Computed values

Formula & Symmetry & Functional & Remark & Result & experimental value \\
\hline
MnTi₃S₆ & P3̄1c & r2SCAN & - & elastic constant C11 142 GPa; elastic constant C12 26.6 GPa; elastic constant C13 24.5 GPa; elastic constant C33 88.6 GPa; elastic constant C44 36.0 GPa; elastic constant C15 3.8 GPa & - \\
TaPtTe₅ & Cmcm & r²SCAN+rVV10 & metallic, and in good metals electrons carry most of the heat & bulk-to-shear modulus ratio 1.98; longitudinal wave velocity 2.70 km/s; transverse sound velocity 1.48 km/s; Debye-averaged speed of sound 1.65 km/s; Debye temperature 162 K; amorphous limit of the lattice thermal conductivity 0.34 W m⁻¹ K⁻¹ & - \\
CsPbPSe₄ & Pnma & r2SCAN & - & non-SOC r2SCAN band gap 1.93 eV & band gap 2.08 eV (orthorhombic) \\
MgMn₄O₈ & P1̄ & r²SCAN+U & - & average Bader volume per Mg atom 4.8 Å^3; average Bader volume per Mn atom 7.4 Å^3; average Bader volume per O atom 13.7 Å^3 & - \\
Pd₆Ag₃Ge & P2₁/m & r2SCAN & - & Pd 4d orbital occupancy per atom 9.4; centre of gravity of the occupied Pd 4d states with respect to the Fermi energy -2.48 eV; Ag 4d orbital occupancy per atom 9.8; centre of gravity of the occupied Ag 4d states with respect to the Fermi energy -4.25 eV; Ge 4s orbital occupancy per atom 1.4; centre of gravity of the occupied Ge 4s states with respect to the Fermi energy -9.34 eV & - \\
ordered Sr₁.₅Ca₁.₅Zn₂ & Amm2 & r2SCAN & - & real permittivity ε′ at 633 nm -11; absorptive part ε2 of the complex permittivity for 633 nm light 7.1 & - \\
AuGeP & C2 & r2SCAN & - & P–P nearest-neighbor distance 2.22 Å; nearest-neighbour bond length d(Ge–P) 2.36 Å; nearest-neighbour bond length d(Au–P) 2.42 Å & - \\
Pd4Al3Ge & R3 & r2SCAN & - & nearest-neighbour bond length d(Pd–Ge) 2.55 Å; nearest-neighbour bond length d(Pd–Al) 2.57 Å & - \\
C₉H₈N₃O₅SV & P2₁/m & r²SCAN+rVV10 & - & calculated band gap 1.0 eV & - \\
TiPd₂Ag & P4/mmm & r2SCAN & - & density of states at the Fermi energy 0.57 per eV per atom & - \\
K₂NbO₃F & I4mm & r²SCAN shifted to the HSE06 gap & - & photon energy at which the direct absorption coefficient reaches 1 μm⁻¹ 3.97 eV; calculated offset of the absorption onset above the band gap 0.91 eV; photon energy at which the direct absorption coefficient reaches 10 μm⁻¹ 4.87 eV; α_direct at λ = 589 nm 0.00 per μm; η_max of an ideal 0.5 μm thick solar cell (direct transitions only) 0.0 % & - \\
Ti4CoNiP2 & Pm & r2SCAN & - & real permittivity ε′ at 633 nm 4.1; absorptive part ε2 of the complex permittivity for 633 nm light 19 & - \\
La₄Bi₂O & I4/mmm & r²SCAN+rVV10 & - & absorption cross section per unit volume of a small sphere in water from 400 to 700 nm 15 μm²/μm³; absorption cross section per unit volume of a small sphere in water from 700 to 1350 nm 11 μm²/μm³ & - \\
Ni₄Rh₄Cu & I4/mmm & r2SCAN & - & color coordinate L* 88; a* value 0.00; b* (CIELAB color) 3; CIELAB chroma C* 3 & - \\
Sr2Ca5Sn3N2 & Cmmm & r2SCAN & - & EFG tensor eigenvalue Vzz for Sr -16.3 ×10²¹ V/m²; ηQ(Sr) 0.16; Sr quadrupolar coupling magnitude 120 MHz; highest zero-field quadrupole resonance frequency of the Sr nuclei 20.0 MHz; EFG tensor eigenvalue Vzz for N 0.42 ×10²¹ V/m²; ηQ(N) 0.65 & - \\
Na₂Ga₂Te₃S & C2 & r²SCAN+rVV10 shifted to the HSE06 gap & - & long-wavelength limit of the optical refractive index n∞ 2.47; high-frequency relative permittivity 6.09; refractive index at 589 nm 2.70; zero-frequency electronic birefringence Δn(0) 0.143; birefringence at 589 nm 0.168; photon energy at which the direct absorption coefficient reaches 1 μm⁻¹ 2.76 eV & - \\